- Sc$_{2}$(CN$_{2}$)$_{3}$ in #12: DFT-r2SCAN high-frequency dielectric constant 4.32
- Ba$_{2}$Sb$_{2}$HCl in #6: r2SCAN+rVV10 calculated E$_{g}$ 0.00 eV
- NbSe$_{2}$Cl$_{2}$ in #12: r2SCAN+D4 formation energy -1.16 eV per atom
- BiScO$_{4}$ in #109: DFT-r2SCAN density 6.79 g/cm³, atomisation energy per atom 5.07 eV per atom
- BiSBr in P4/nmm: r2SCAN+rVV10, averaged at 300 K average hole effective mass 0.25 m0
- RhBe$_{2}$ in #139: DFT-r2SCAN density 6.79 g/cm³, energy relative to competing phases 53 meV per atom, atomisation energy per atom 4.88 eV per atom, Fermi-level density of states 0.19 per eV per atom; vs measured: RhBe2 (phase not stated): density 6.775 g/cm³ (X-ray density)
- PON in #33: DFT-r2SCAN V/N 12.4 Å3/atom
- KLu(CO$_{3}$)$_{2}$ in #166: DFT-r2SCAN V/N 13.7 Å3/atom
- Mg2MoTe2Cl4 in P3m1: r2SCAN+rVV10 V/N 23.6 Å3/atom
- RbSnAs in P63mc, gap: own, wavelength: 589, thickness: 500: r2SCAN with independent particles and r2SCAN's gap, where absorption reaches 1 per μm (remark: by direct transitions alone, 0.27 eV above the indirect gap) optical absorption edge taken at α = 1 μm⁻¹ 0.82 eV
- Mg$_{2}$Pd in #62: DFT-PBE V/N 18.0 Å3/atom
- LuZn$_{4}$ in #139: DFT-r2SCAN lowest optical phonon frequency 81 cm⁻¹, ω$_{max}$(Γ) without LO-TO splitting 251 cm⁻¹, lutetium vibration frequency with the remaining atoms frozen 73 cm⁻¹
- ScTaS4 in C2: DFT-r2SCAN net spin moment 0.00 μB per atom
- Ag$_{2}$AlIO$_{6}$ in #146: DFT-r2SCAN density 6.13 g/cm³, atomisation energy per atom 3.78 eV per atom
- LiBa2SbTe in P-6m2: r2SCAN+rVV10 density 4.83 g/cm³, energy relative to competing phases 36 meV per atom, atomisation energy per atom 3.77 eV per atom
- CaMg$_{3}$Ni$_{2}$ in #191: DFT-PBEsol density 3.34 g/cm³, Fermi-level density of states 0.52 per eV per atom
- FeNiP4 in P2/m: r2SCAN+rVV10 (remark: the magnetic order is undecided) net spin moment 0.00 μB per atom
- LiTc$_{2}$B$_{2}$ in #127: anisotropic Eliashberg theory in PBEsol T$_{c}$ obtained by solving the anisotropic Eliashberg equations 0.0 K
- Tl2HgHfSe4 in C2/c: DFT-r2SCAN electron effective mass 0.58 m0
- PdAs in #221: DFT-r2SCAN density 9.33 g/cm³, energy relative to competing phases 239 meV per atom, atomisation energy per atom 3.61 eV per atom, Fermi-level density of states 0.43 per eV per atom
- CaPdCu2Be2 in Cmmm: DFT-r2SCAN net spin moment 0.00 μB per atom
- cubic Na$_{3}$SbSe$_{4}$ in #217: DFT-r2SCAN largest squared coupling factor of the longitudinal thickness mode 22.5 %, largest e$_{33}$ over all crystal orientations 0.98 C/m2
- Zn$_{2}$AlAsSe$_{2}$ in #156: r2SCAN+rVV10 formation energy -0.75 eV per atom
- BaSr$_{2}$GaS$_{4}$Cl in #140: DFT-HSE06 calculated direct gap E$_{g}$^dir 4.11 eV